(NH<sub>2</sub> + H)/AlN(10-10) at full coverage (one NH<sub>2</sub> atop each surface Al, one H atop each surface N), band of the rock of CH3 bonded to N (the 2nd highest in wavenumber of 3 such; 3 modes per cell) at the reacting site after the step N-H* + Hf(NMe2)4 → N-Hf(NMe2)3* + HNMe2, 0.9 nm² supercell by rev-vdW-DF2 (remark: not checked against measurements; the product may have lower forms) -> absolute IR intensity A per cell (E-field perpendicular to the surface) 5.7 km/mol
interstitial-type O defect near the boundary of non-crystalline HfO<sub>2</sub> on non-crystalline InGaZn<sub>4</sub>O<sub>7</sub>, 1.0 Å inside a-InGaZn<sub>4</sub>O<sub>7</sub> from interface 2, coordinated by 2 O (q = +2) or by 2 Hf and 1 Zn (q = -2) by HSE06 (remark: one site in one model) -> net magnetic moment (spin only) in charge state +1 1 Bohr magnetons, nearest-neighbor distance of the O atom, to O, charge state +1 1.307 Å, Q(O) from IAO analysis, charge state +1 -0.29 e, Hirshfeld spin population of the most spin-polarized atom, O, charge state +1 0.57 Bohr magnetons
CO<sub>2</sub>(ads) → CO(ads) + O(ads) over CO-precovered (8.6 per nm²) Ni/Si-terminated NiSi(111), 1.16 nm² surface supercell by harmonic transition-state theory on optB88-vdW//rev-vdW-DF2 (remark: the same calculation in rev-vdW-DF2 missed its lab check on clean surfaces' barriers; the layer rearranges into a higher form than its reference, and a lower one may exist; the surface itself rearranges) -> log10 of the reverse rate constant in s⁻¹ at 300 °C, per site at unit coverages 6.3
Zn<sub>2</sub>SnO<sub>4</sub> (P<sub>4122</sub>) with 12.5% of the Zn sites occupied by Mo (3.1×10²¹ cm⁻³), neutral dopants periodically arranged on sites with 6-fold oxygen coordination, undoped lattice constants from r2SCAN, SOC omitted by HSE06 on r2SCAN geometries (remark: this method missed its lab check) -> increase in the optical gap ΔE<sub>g</sub>,opt (undoped host, rigid bands, equal electron density) 1.940 eV, optical effective mass for the same electron doping modeled by a rigid Fermi-level shift in the undoped host 0.567 mₑ, unscreened free-carrier plasma energy from rigid filling of the undoped host's conduction bands to the same electron concentration 2.74 eV
Ti(CH<sub>3</sub>)Cl<sub>3</sub>* → TiCl<sub>3</sub>* + CH<sub>3</sub>* on C54-TiSi<sub>2</sub>(111) (Si-terminated) with 17.6 H/nm² preadsorbed, 1.36 nm² surface supercell by optB88-vdW//rev-vdW-DF2 (remark: the same calculation in rev-vdW-DF2 missed its lab check on clean surfaces' barriers; the layer has a lower arrangement that the search missed; the barrier may be far too high, as the path may not begin at the reactant's lowest pose; the surface itself rearranges; the layer rearranges into a higher form than its reference, and a lower one may exist; the search may have missed a lower arrangement of the layer; may include a further rebuilding of the surface; only an estimate, as no saddle converged) -> E<sub>a</sub>,app (from the gas-phase reactant) 0.16 eV, change in transition-state energy from the clean surface, with both energies relative to the gas 1.09 eV
a-InGaO (In:Ga = 2:1), In atom (neighbours O at 2.06, 2.08, 2.08, 2.13 and 2.26 Å; nearest metal In at 3.10 Å; 2.07 Å from the defect) at an O vacancy (charge +2; the missing O was bonded to 2 In and 2 Ga; nearest metals In at 2.1 Å, Ga at 2.2 Å, In at 2.2 Å, Ga at 2.5 Å and Ga at 3.7 Å) by r²SCAN (remark: not checked against measurements; a learned potential made the glass; without the cell's charged background, about 0.2 eV higher per unit of positive charge; with the core hole its sign may differ) -> In 1s BE shift (initial state only) vs. mean In BE of the defect-free film 0.24 eV, initial-state indium 1s core-electron binding energy minus that of the same atom without the defect 0.68 eV
α-quartz SiO2 (P3221), Ge on Si's site next to Mg on Si's site, in its lowest form at each charge by DD-r2SCAN (remark: not checked against measurements) -> (-/2-) CTL above the VBM 4.88 eV, pressure coefficient of ε(-1/-2) − E<sub>V</sub> -5 meV/GPa, pressure coefficient of the depth of the (-1/-2) charge transition level below the conduction band edge 134 meV/GPa
Si(100)-(2×1), with one Br on each dimer atom, C atom (in C2H6Ga; bonded to 3 H and Ga; one of 2 alike) of reacted GaMe3 (split into C2H6BrGa (with Br from the slab, with no bond to the surface) and CH3 (on Si)), coverage 0.85 per nm² by PBEsol ΔSCF on r2SCAN+rVV10 geometries (remark: its lab check passed, but had no case like this; other products may be lower) -> E<sub>B</sub>(C 1s) (adsorbate-free surface E<sub>vac</sub> = 0, calibrated to one experimental line) 289.10 eV
a-GaZnO (Ga:Zn = 1:1), O atom (bonded to 2 Ga and 1 Zn; 2.89 Å from the defect) at interstitial H (charge -1; as H on metal; nearest metals Ga at 1.6 Å, Ga at 2.5 Å, Zn at 2.7 Å, Ga at 2.8 Å and Zn at 3.0 Å) by r²SCAN (remark: such values missed their lab check; a learned potential made the glass; usually not the lowest form at this charge; includes a lasting rearrangement of the glass) -> ¹⁷O quadrupolar coupling constant C_Q 5.33 MHz, electric field gradient asymmetry parameter 0.31
rutile titania, Zn<sub>Ti</sub> center, charge -1, spin 1/2, about Cs symmetry, nucleus: Ti with 6 O at 1.92 to 2.03 Å, 4.52 Å from the atom with the most spin, mean of 2 alike by HSE06 (remark: this charge is never the stable one) -> smallest-magnitude principal value of the ⁴⁷Ti hyperfine tensor -0.15 MHz, ⁴⁷Ti principal hyperfine coupling constant (intermediate in magnitude) -0.15 MHz, largest-magnitude principal value of the ⁴⁷Ti hyperfine tensor -0.64 MHz, a<sub>iso</sub>^core(⁴⁷Ti) 0.00 MHz
niobium monoarsenide (NbAs) (I4<sub>1</sub>md), freestanding 1.13 nm (112) film, 10 atomic planes, different top and bottom terminations (top: Nb), ordered array of 3.2 O adatoms per nm² on the upper surface by RPBE on rescaled r2SCAN geometries (remark: functionals differ widely on its moments) -> maximum atomic magnetic moment 0.00 Bohr magnetons
SiH2Cl2 adsorbed on GaAs(100)-(2×2), ending in As-S pairs, coverage 0.78 per nm², intact by ωB97M-V//r2SCAN+rVV10 (remark: not checked against measurements) -> energy of adsorption, negative when adsorption is favorable -0.64 eV
C substituting for O, with H added, near the a-Al<sub>2</sub>O<sub>3</sub>/a-In<sub>3</sub>GaZn<sub>2</sub>O<sub>8</sub> interface, a-Al<sub>2</sub>O<sub>3</sub> side of interface 1, d = 0.3 Å by HISS (remark: one site in one model; a metastable level in HSE06; the glass itself may hold the carrier; includes a wider rearrangement of the stack; its depth differs with its charge; the same calculation in HSE06 missed its lab check) -> (+2/+1) charge transition level above the VBM of amorphous In<sub>3</sub>GaZn<sub>2</sub>O<sub>8</sub> 2.66 eV
hexagonal La2O3 (P-3m1), Zr on La's site next to a vacancy of O, charge -2, spin 3/2, on the O site with 4 La at a mean 2.39 Å, about C3v symmetry by HSE06 -> net unpaired spin on all lanthanum atoms combined 1.75 electrons, net unpaired spin on all oxygen atoms combined 0.92 electrons, net unpaired spin on all zirconium atoms combined 0.33 electrons
gaseous GaH2Me, name: dihydrido(methyl)gallium by binary-encounter-Bethe (BEB) theory on Hartree-Fock orbitals with an ωB97M-V threshold (remark: this method missed its lab check) -> total electron-impact ionization cross section at the peak 6.93 Å²
Ir(111) surface with a 1/4 ML (2×2) oxygen overlayer in fcc hollow sites, surface Ir atom (bonded to 9 Ir, and to N of the adsorbate; 1.2 Å below the adsorbate-free surface's top heavy atom) beside reacted SiH2(NMe2)2 (split into C4H12N2Si (on Ir and O), H (on O) and H (on Ir)), surface coverage 0.98 nm⁻² by r2SCAN+rVV10 (remark: other products may be lower) -> shortest Ir–Ir bond length 2.66 Å, length of the longest iridium–iridium bond 2.79 Å, r(Ir_surf–N_ads) 2.21 Å
gas-phase dissociative electron attachment e⁻ + LaCp2(SiH3) → LaCp2⁻ + SiH3 by PBE0-D3(BJ)//ωB97X-D3(BJ) (remark: not checked against measurements; a ground state's spin is unsure) -> minimum energy thermochemically required for the reaction at 0 K 2.06 eV
ScAl (Pm-3m), freestanding [100]-oriented nanowire, 1.52 nm in diameter,, Al<sub>16</sub>Sc<sub>16</sub> per period, 32 atoms in total by PBEsol on rescaled r2SCAN geometries (remark: not checked against measurements) -> per-atom excess energy E<sub>exc</sub> vs. bulk (0 K) 0.510 eV/atom, excess energy per unit nominal surface area at 0 K 1.65 J/m^2
acid hydrolysis of the Sc–N bond in the ScN cluster model ScF<sub>2</sub>(H<sub>2</sub>O)-NHSc(OH)<sub>2</sub>(H<sub>2</sub>O) by aqueous H<sub>3</sub>O⁺, hydrolysis reaction, 3 additional explicit waters, etchant concentration 1 mol/L by LC-ωPBE-D3(BJ)/SMD//B3LYP-D4 (remark: this method missed its lab check; the change with temperature is unreliable; the metal has fewer neighbors than in many solids, so may react far more easily than its film; the metal may hold too few waters; ωB97M-V's barriers on metals are below measured ones; forms with a further bridge, which can be much lower, were left out) -> decadic logarithm of the Eyring–Polanyi rate per bond in s⁻¹ at 80 °C with etchant at 1 mol dm⁻³ 4.2, decadic logarithm of the Eyring–Polanyi rate per bond in s⁻¹ at 160 °C with etchant at 1 mol dm⁻³ 5.5
fully H-covered Ge(111) surface (one terminal H per first-layer Ge), band of the symmetric C-H stretch of CH3 bonded to N (6 modes per cell) at the reacting site after the step Ge-H* + Hf(NMe2)4 → Ge-Hf(NMe2)3* + HNMe2, 1.2 nm² supercell by rev-vdW-DF2 (remark: not checked against measurements; the product may have lower forms) -> absolute IR intensity A per cell (E-field perpendicular to the surface) 73 km/mol
hafnium zirconate (HfZrO<sub>4</sub>) (P-1), Fe<sub>Zr</sub> center, alloy with ordered site occupancies, growth conditions best suited to forming the defect, μ_Fe − μ_Fe(elemental) = -2.59 eV, μ_Zr − μ_Zr(elemental) = -9.04 eV by r2SCAN with HSE06 band edges (remark: a lower state may be missing; not checked against measurements) -> E<sub>form</sub> at the VBM (q = +4) 1.11 eV
Ge_Ti-doped TiO<sub>2</sub> anatase (I41/amd) at 6.25% Ti-site occupancy (1.8×10^21 cm^-3), neutral dopants arranged periodically, fixed undoped r2SCAN cell, without spin-orbit interaction by HSE06 on r2SCAN geometries (remark: not checked against measurements) -> energy of the lowest VBM-derived level in the doped crystal relative to the undoped VBM -0.071 eV, spectral weight w of the lowest-lying state split from the VB edge 29 %, ΔE on doping of the 2nd-lowest split VBM level 0.051 eV, spectral weight carried by the second-lowest component of the split valence band maximum 70 %
polar orthorhombic hafnium dioxide (Pca2<sub>1</sub>), N<sub>O</sub> center, oxygen site having 3 hafnium neighbours, mean distance 2.10 Å, excess of spin-up over spin-down worth 0 μB at charge +3 and 1 μB at charge +2 by DD-r2SCAN (remark: it has rearranged away from the named sites; a lower electronic state was found; one vibration describes it poorly; such values missed their lab check) -> electron–phonon coupling strength (Huang–Rhys factor) in charge state +3, from the geometry of charge state +2 33, ħω_eff, charge state q = +3, along the +3/+2 configuration coordinate 71 meV, electron–phonon coupling strength (Huang–Rhys factor) in charge state +2, from the geometry of charge state +3 110, ħω_eff, charge state q = +2, along the +3/+2 configuration coordinate 35 meV
a-InGaO (In:Ga = 1:5), O atom (neighbours Ga at 1.85 Å (which has 4 O), Ga at 1.89 Å (4 O), Ga at 1.94 Å (3 O); 3.32 Å from the defect) at an O vacancy with one H 2.1 Å away (charge 0; as H on metal; the missing O was bonded to 3 Ga; the metals nearest to the vacant site are Ga at 1.7 Å, Ga at 2.2 Å, Ga at 2.4 Å, Ga at 3.2 Å and Ga at 3.4 Å) by r²SCAN (remark: not checked against measurements; a learned potential made the glass; this form is never the stable one in HSE06) -> ¹⁷O a<sub>iso</sub> -89.0 MHz, oxygen-17 principal hyperfine parameter A of smallest magnitude -78.0 MHz, intermediate-magnitude ¹⁷O A-tensor principal component -79.0 MHz, largest-magnitude principal value of the ¹⁷O hyperfine tensor -110 MHz
bare CoSi2(111), ending in a Si-Co-Si trilayer, ordered monolayer of the thiol C4H10S (R-SH → RS* + ½ H2, R = butyl), 3.28 molecules/nm², 2 per cell by rev-vdW-DF2 (remark: this kind of calculation missed its lab check; such tilts were far too large) -> average tilt of the tails away from the perpendicular to the surface 52 °
a-InGaZnO (In:Ga:Zn = 3:1:1), In atom (bonded to 6 O; 3.58 Å from the defect) at interstitial H (charge -1; as a hydroxyl; nearest metals Zn at 2.4 Å, In at 2.6 Å, Ga at 2.6 Å, In at 2.7 Å and In at 2.9 Å) by LAK on r2SCAN geometries (remark: such values missed their lab check, which had only other elements; a learned potential made the glass; metals trap two of the electrons, and in HSE06 such forms are almost never as stable as charge +1; includes a lasting rearrangement of the glass) -> ¹¹⁵In quadrupolar coupling constant C_Q -196 MHz
gas-phase dissociative electron attachment e⁻ + Zr(vinyl)(NMe2)3 → Zr(vinyl)(NMe2)2⁻ + NMe2 by PBE0-D3(BJ)//ωB97X-D3(BJ) (remark: not checked against measurements) -> minimum energy thermochemically required for the reaction at 0 K 3.55 eV
bare wurtzite ZnO(10-10), surface Zn atom (bonded to 3 O, and to Cl of the adsorbate; level with the adsorbate-free surface's top heavy atom) beside intact adsorbed MoO2Cl2, coverage 0.75 per nm² by r2SCAN on r2SCAN+rVV10 geometries (remark: partly dissociated, with a bond stretched by over 18%; at best metastable, as a reacted form is lower) -> Bader atomic charge q(Zn) in the electronic ground state 1.26 e, q<sub>Bader</sub>(Zn) with the core hole (hole charge included) 1.83 e
monoclinic zirconium oxide (P2<sub>1</sub>/c), Cl<sub>O</sub> center, oxygen site having 3 zirconium neighbours, mean distance 2.09 Å, excess of spin-up over spin-down worth 1 μB at charge +2 and 0 μB at charge +1 by r²SCAN (remark: one charge is never the lowest (negative U); one charge would lose its carrier to a band; the host also self-traps holes; from an extrapolated curve; such barriers missed their lab check, and real ones can be far lower) -> classical hole capture barrier at charge +1 from the configuration coordinate diagram 0.33 eV, Marcus barrier height for hole trapping at the defect with charge +1 0.35 eV
a-InGaO (In:Ga = 1:2), O atom (bonded to 1 In and 3 Ga; 3.56 Å from the defect) at an O vacancy holding one H (charge -1; as H on metal; the missing O was bonded to 3 In and 1 Ga; nearest metals Ga at 1.8 Å, In at 2.2 Å, In at 2.4 Å, In at 2.7 Å and Ga at 2.8 Å) by LAK on r2SCAN geometries (remark: such values missed their lab check; a learned potential made the glass; metals trap two of the electrons, and in HSE06 such forms are almost never as stable as charge +1; includes a lasting rearrangement of the glass) -> ¹⁷O quadrupolar coupling constant C_Q -3.00 MHz
aluminum and gadolinium co-doped monoclinic HfO<sub>2</sub> (P21/c) on 6.25% and 6.25% of cation sites respectively, with 3.12% of O sites vacant for charge compensation, stress-free, Hf<sub>28</sub>Al<sub>2</sub>Gd<sub>2</sub>O<sub>62</sub> SQS supercell, one configuration by r2SCAN+rVV10 (remark: not checked against measurements) -> mean optical dielectric constant 4.41
substrate-free Hf<sub>0.5</sub>Zr<sub>0.5</sub>O<sub>2</sub> film 6 cation layers thick, cut parallel to the (001) plane of the monoclinic P21/c crystal, Hf and Zr in alternate planes, 2×1 cell, bare, doped with 1 La for Hf and 1 interstitial H per 53 Å² cell, dopants in the second cation layer at the face with the lower vacuum level before doping by r2SCAN on r2SCAN+rVV10 geometries (remark: not checked against measurements; includes a move of the H to the surface) -> E<sub>sol</sub> (from H<sub>2</sub>O and hexagonal La<sub>2</sub>O<sub>3</sub>, releasing m-HfO<sub>2</sub>) 0.228 eV per La, doping-induced change in the work function difference between faces (initially higher vacuum-level face minus initially lower) 0.30 eV